{"compound": "Si2Cl6* → SiCl2SiCl3* + Cl* on I-precovered, Si-terminated tetragonal MoSi2(112) (4.8 I/nm²)", "system": "1.24 nm² cell", "method": "RPBE//rev-vdW-DF2", "remark": "the barrier may be too high, as the path starts above the reactants' lowest state; the surface itself rearranges; the layer rearranges into a higher form than its reference, and a lower one may exist; the reactant is unbound in this method, so this means little", "activation barrier relative to the adsorbed reactant [eV]": 3.65}
{"compound": "ZnTe", "space_group": "F-43m", "system": "tellurium divacancy (V_Te–V_Te), in its lowest form at each charge", "method": "HSE", "remark": "the pair may not be bound; not checked against measurements", "(+4/+2) charge transition level above the VBM at -1.5% hydrostatic volume change [eV]": 0.154, "(+4/+2) charge transition level above the VBM at +1.5% hydrostatic volume change [eV]": 0.372, "ε(+4/+2) − E_VBM at -2% (001) biaxial strain, lowest-energy orientation [eV]": 0.078, "ε(+4/+2) − E_VBM at +2% (001) biaxial strain, lowest-energy orientation [eV]": 0.306, "ε(+4/+2) − E_VBM for the lowest-energy orientation under [110] uniaxial stress at -1% strain [eV]": 0.180, "ε(+4/+2) − E_VBM for the lowest-energy orientation under [110] uniaxial stress at +1% strain [eV]": 0.265}